NbSi₂ (niobium disilicide) (P6₂22), carbon trapped by the niobium vacancy by r2SCAN (remark: not checked against measurements) => log10 of the vacancies per host atom needed to trap half of the C (100 °C) -15.2, log10 of the vacancies per host atom needed to trap half of the C (400 °C) -8.9, log10 of the vacancies per host atom needed to trap half of the C (800 °C) -5.9
Ru2Al3 (I4/mmm), C trapped at a vacancy of Ru by r²SCAN+rVV10 on rescaled r²SCAN geometries (remark: not checked against measurements) => log10 of the vacancies per host atom needed to trap half of the C (100 °C) -9.3, log10 of the vacancies per host atom needed to trap half of the C (400 °C) -5.4, log10 of the vacancies per host atom needed to trap half of the C (800 °C) -3.6